{"formula": "a-HfO2/a-InGaZnO4 stack", "case": "O atom (bonded to 1 Zn at 1.91 Å and 2 In at 2.04 to 2.14 Å; 5.2 Å from the defect's centre; 5.3 Å into the amorphous InGaZnO4 from the interface) at a Ga vacancy with added 2 H (charge +2; spin moment 1 μB; 2.3 Å into the amorphous InGaZnO4 from the interface) in a stack", "xc": "r2SCAN ΔSCF on HSE06 geometries", "remark": "atoms' shifts narrowly missed their lab check; one small model of the interface; the mean of any spin-split line; includes a wider rearrangement of the stack; atoms move off their sites", "O 1s core-level shift (CLS) referenced to the same atom in the defect-free cell [eV]": 0.02}
{"formula": "TiN(001)/monoclinic HfO2(010)/TiN(001) capacitor", "case": "O atom (bonded to 1 Al at 1.84 Å and 2 Hf at 2.07 to 2.19 Å; bonded to the added Al; 2.2 Å into the monoclinic HfO2(010) from the electrode's outer plane) at Al on Ti's site (0.4 Å outside the electrode's outer plane) in a stack", "xc": "PBEsol ΔSCF on r2SCAN geometries", "remark": "atoms' shifts narrowly missed their lab check; one small model of the interface; the stack has a lower, rebuilt form; the shift's zero is unsure by a few tenths of an eV", "O 1s core-level binding-energy shift ΔEB from the mean peak position 3 to 5.5 Å from the metal in monoclinic HfO2(010) with the defect absent [eV]": -0.60, "initial-state term of ΔEB(O 1s) relative to the mean EB at 3–5.5 Å from the metal in defect-free monoclinic HfO2(010) [eV]": -0.69, "O 1s core-level shift due to final-state effects, taking as reference the mean line 3 to 5.5 Å from the metal in the defect-free monoclinic HfO2(010) film [eV]": 0.09}
{"formula": "ordered Hf0.5Zr0.5O2", "sg": "Pc, No. 7", "case": "yttrium-gallium pair (YZr–GaHf), polar orthorhombic phase, Hf and Zr in alternate (001) planes, charge 0, atom: O with 1 O at 1.50 Å, 1 Ga at 1.94 Å and 1 Zr at 2.32 Å, 1.9 Å from the defect", "xc": "PBEsol ΔSCF on r2SCAN geometries", "remark": "such values missed their lab check; less sure, as charge may have moved towards the hole", "O 1s binding energy shift with respect to the corresponding site in the pristine bulk [eV]": 2.47, "O 1s core-level binding energy shift relative to the average over O sites in the perfect crystal [eV]": 2.25}
{"formula": "a-InGaZnO4 (low density, 4.75 g/cc)", "case": "hydroxyl's O at interstitial H (charge -1; with two electrons trapped on metals)", "xc": "LAK ΔSCF on r2SCAN geometries", "remark": "a learned potential made the glass; without the cell's charged background, about 0.2 eV higher per unit of positive charge; some sites may ionize in a larger cell; some sites aren't minima in HSE06; some sites include a lasting rearrangement of the glass; most sites are probably less stable than at charge +1", "O 1s XPS binding-energy shift from the element's mean in the defect-free film (34-site average) [eV]": 1.21, "lowest O 1s core-level shift among 34 sites, relative to the mean O 1s binding energy of the defect-free film [eV]": 0.03, "ΔBE(O 1s) relative to the O mean in the defect-free film (max of 34 sites) [eV]": 2.19}
{"formula": "OH/H-terminated Si0.5Ge0.5(100) (OH on Si and H on Ge of each dimer, alternating sides along the row)", "case": "O atom (in C5H13AlO; bonded to C and Al, and to Si of the surface) of reacted AlMe2(OiPr) (turned into C5H14AlO2 (with OH from the slab, on Si)), at a coverage of 0.82/nm²", "xc": "HSE06 ΔSCF on r2SCAN+rVV10 geometries", "remark": "not checked against measurements; one random arrangement of the alloy; other products may be lower", "O 1s binding energy shift relative to O bonded to C and Al in gas-phase AlMe2(OiPr) [eV]": 0.21}
{"formula": "amorphous In-Ga-Zn oxide (In:Ga:Zn = 1:1:2)", "case": "O atom (neighbours Ga at 1.83 Å (which has 4 O), Zn at 1.89 Å (3 O), In at 2.11 Å (5 O); 3.67 Å from the defect) at an O vacancy (charge +2; the missing O was bonded to 1 In and 2 Zn; nearest metals Zn at 2.0 Å, Zn at 2.4 Å, In at 2.7 Å, Ga at 3.1 Å and Ga at 3.5 Å)", "xc": "HSE06 ΔSCF on r2SCAN geometries", "remark": "not checked against measurements; a learned potential made the glass; without the cell's charged background, about 0.2 eV higher per unit of positive charge", "XPS chemical shift ΔEb of the O 1s level relative to its mean in the defect-free film [eV]": 0.39}
{"formula": "(001)Si/SiO2 structure", "case": "O atom (bonded to 2 Si at 1.61 to 1.63 Å with an angle of 147°; 3.1 Å from the defect's centre; 1.0 Å into the Si from the interface) at a Si dangling bond (backed by three Si, a model of the Pb1 centre) with B in place of the Si (charge 0; 1.1 Å into the Si from the interface) in a stack", "xc": "HSE06 ΔSCF", "remark": "atoms' shifts narrowly missed their lab check; one small model of the interface", "O 1s core-level shift (CLS) referenced to the same atom in the defect-free cell [eV]": -0.16}
{"formula": "hydroxylated hexagonal La2O3(0001), with 10.0 OH per nm²", "case": "surface O atom (bonded to H and 2 La; accepting an H bond from O; level with the adsorbate-free surface's top heavy atom) beside the adsorbed product of the step O-H* + O-AlEt2* → (O)2AlEt* + C2H6 (earlier: AlEt3 monomer binds at O-H and loses Et as C2H6), coverage 0.83 per nm²", "xc": "r2SCAN ΔSCF on r2SCAN+rVV10 geometries", "remark": "its lab check passed, but had no case like this; one of several forms of this termination; the surface is metastable, as it has a lower form; the substrate's O line converged slowly; the product may have lower forms; a little less sure, as it converged slowly", "O 1s BE shift from the substrate signal [eV]": 2.18, "final-state contribution to the O 1s core-level shift relative to the substrate peak [eV]": 1.48}
{"formula": "non-crystalline SiO2 carrying 4.1 OH per nm² of surface", "case": "O atom (in a molecule with no bond to the surface; bonded to H and C; accepting 2 H bonds from O, donating an H bond to O) of intact adsorbed tBuOH, at a coverage of 0.69/nm²", "xc": "PBEsol ΔSCF on r2SCAN+rVV10 geometries", "remark": "not checked against measurements; one small patch, and a learned potential made the glass; the surface is metastable, as it has a lower form", "core-level O 1s binding-energy shift (relative to O bonded to H and C in gaseous tBuOH) [eV]": 0.40}
{"formula": "bixbyite Y2O3", "case": "zirconium-silicon pair (ZrY–SiY), charge 0, on the Y site with 6 O at 2.25 to 2.33 Å, atom: O with 1 Zr at 2.06 Å and 2 Y at 2.18 to 2.20 Å, 2.1 Å from the defect", "xc": "r2SCAN ΔSCF", "remark": "such values missed their lab check", "O 1s core-level binding energy shift from the defect-free crystal [eV]": -0.34, "initial-state term of ΔEB(O 1s) (defective minus perfect crystal) [eV]": -0.30, "final-state term of the O 1s CLS (referenced to the defect-free bulk) [eV]": -0.04}
{"formula": "HfO2/SiO2 dielectric stack on the (001) surface of Si0.75Ge0.25 constrained in plane to the Si lattice constant", "case": "O atom (bonded to 2 Si at 1.68 Å with an angle of 158°; 1.2 Å from the defect's centre; 0.5 Å into the Si0.75Ge0.25 from the Si0.75Ge0.25/SiO2 interface at the channel's upper face) at a Si vacancy (charge 0; 1.7 Å into the Si0.75Ge0.25 from the Si0.75Ge0.25/SiO2 interface at the channel's upper face) in a stack", "xc": "r2SCAN ΔSCF on HSE06 geometries", "remark": "atoms' shifts narrowly missed their lab check; one small model of the interface; the alloy is an ordered stand-in; atoms move off their sites; a final state kept from drawing electrons into an empty level", "O 1s core-level shift (CLS) referenced to the same atom in the defect-free cell [eV]": -0.02}
{"formula": "Al2O3 layer on the 4H-SiC(0001) surface", "case": "O atom (bonded to 3 Al at 1.75 to 1.94 Å; 3.4 Å from the defect's centre; 5.0 Å into the amorphous Al2O3 from the interface at the C face (000-1) of 4H-SiC) at an O vacancy (charge 0; 5.3 Å into the amorphous Al2O3 from the interface at the C face (000-1) of 4H-SiC) in a stack", "xc": "r2SCAN ΔSCF on HSE06 geometries", "remark": "atoms' shifts narrowly missed their lab check; one small model of the interface", "O 1s BE shift (reference: mean peak position inside the amorphous Al2O3, defect absent) [eV]": -0.79}